Simulation summary

a-InGaZnO4 at a low density of 5.53 g/cm³, 24 Ga atoms, defect-free, melt-quenched sample 8 / r2SCAN meta-GGA (remark: not checked against measurements; a learned potential made the glass) / standard deviation over atoms of the initial-state Ga 1s shift: 0.29 eV / lowest initial-state Ga 1s binding-energy shift (relative to their mean): -0.58 eV / highest initial-state Ga 1s binding-energy shift (relative to their mean): 0.53 eV
alpha-quartz silicon(IV) oxide (space group #154), N–Ge complex (N_O–Ge_Si), charge +1, spin 1, about C1 symmetry, nucleus: N with 1 Si at 1.81 Å and 1 Ge at 1.90 Å, part of the defect and with the most spin / DD-PBE0 on HSE06 geometries / isotropic ¹⁴N hyperfine coupling a: 34.8 MHz / axial ¹⁴N hyperfine coupling b (A∥ = a + 2b): -22.6 MHz / quadrupole coupling eQVzz/h of ¹⁴N: -4.36 MHz / net spin on the atom (in its Voronoi cell): 1.856 electrons